DFT results

According to PET-OMat-S (machine-learned potential), YRhBi2 (C2/m, no. 12) has a formation energy of -0.5 eV per atom. At the HSE06 level, a film with its surfaces parallel to the (100) planes of NbRh5 (about 8 Å thick) shows a DOS within ~0.2 eV of E_F of 0.876 states/eV per atom. At the MS1 level, Mg6SeS5 (Pm) shows a V/N of 23 Å³ per atom. At the PBEsol level, CdHg3S4 (Amm2, no. 38) shows a ΔH_mix relative to HgS (P42/mnm) and CdS (P42/mnm) of 3.412 meV/atom. According to HSE06, rhombohedral MoB2 has a DOS within ~0.4 eV of E_F of 0.245 states/eV per atom. According to r2SCAN, a (001)-oriented surface of Ti3VC3 (Cmcm, no. 63) (10.8 Å film) has a DOS within ~0.2 eV of E_F of 0.481 states/eV per atom. At the HSE06 level, a (10-11)-oriented surface of Ce2N2Se (P-3m1, no. 164) (12.1 Å film) shows an ionization potential of 2.9 eV. At the HSE06 level, a (101)-oriented surface of Ta4WMn5 (P4/mmm, no. 123) (11.8 Å film) (remark: doubtful: it includes the strain energy of another functional's geometry) shows a surface energy σ of 3.9 J m⁻². According to MACE-MPA-0 (machine-learned potential), Zr2Ni2GaSb (I-42d, no. 122) has a bulk modulus B_0 of 138 GPa. At the WC level, a (11-20)-oriented surface of VPdS2 (P-6m2, no. 187) (9.2 Å film) (remark: doubtful: it includes the strain energy of another functional's geometry) shows a surface energy σ of 1.2 J m⁻². At the r2SCAN+SOC level, Ga substituting for Sn (4-fold site) in Pt2AgSn4 (R-3m) (1 in 16) shows a DOS within ~0.4 eV of E_F of 0.338 states/eV per atom. At the LDA level, a (100)-oriented surface of Pt4CuAl3 (Fmmm, no. 69) (9.9 Å film) shows an electron work function of 5.0 eV. According to HSE12s, a (010)-oriented surface of Tl2PdHgCl6 (C2/m, no. 12) (10.2 Å film) has a calculated bandgap energy of 3.2 eV. At the PBEsol level, SrV2O6 (C2/c, no. 15) (remark: doubtful) shows a harmonic average of the effective mass of holes over crystal directions of 4.247 m_e. According to PBEsol, a neutral vacant O site (site 7 of 9) in K3TaNb2O9 (Pm, no. 6) (30-atom cell, from the pure elements) (remark: doubtful) has a formation enthalpy of 5.1 eV. At the PET-OMAD-S (machine-learned potential) level, the (11-20) surface of ZnHfN2 (R-3m) (9.9 Å film) shows a surface energy σ of 1.3 J m⁻².